Computed values

| compound | space group | method | inverse screening length μ [Å⁻¹] |
|---|---|---|---|
| Cs2Rb3Sr2Ta2O8F3 | C2 | a fit to the RPA's screening (on r²SCAN's bands) | 1.27 |